Cs₄Li₂PBi (Amm2); r²SCAN; strong-absorption onset (α = 10 μm⁻¹): 2.034 eV; reflectivity R(λ = 589 nm): 33.43 %; refractive index n (λ = 589 nm): 3.604; optical constant k at λ = 589 nm: 0.677; refractive index n (λ = 193 nm): 0.985; optical constant k at λ = 193 nm: 0.858
ZrRuFeGe (F4̄3m); PBE0; strong-absorption onset (α = 10 μm⁻¹): 2.275 eV; reflectivity R(λ = 589 nm): 45.45 %; refractive index n (λ = 589 nm): 5.128; optical constant k at λ = 589 nm: 0.222; refractive index n (λ = 193 nm): 2.522; optical constant k at λ = 193 nm: 3.267
ordered Hf₀.₅Zr₀.₅SiC₂ (P3m1), +4.5% biaxial strain in the (0001) plane; MS2; strong-absorption onset (α = 10 μm⁻¹): 1.377 eV; reflectivity R(λ = 589 nm): 26.68 %; refractive index n (λ = 589 nm): 2.922; optical constant k at λ = 589 nm: 0.747; refractive index n (λ = 193 nm): 2.179; optical constant k at λ = 193 nm: 2.328
C2N2S (Cmce); r2SCAN+D3(BJ); strong-absorption onset (α = 10 μm⁻¹): 5.247 eV; reflectivity R(λ = 589 nm): 8.244 %; refractive index n (λ = 589 nm): 1.806; optical constant k at λ = 589 nm: 0.000; refractive index n (λ = 193 nm): 2.255; optical constant k at λ = 193 nm: 0.709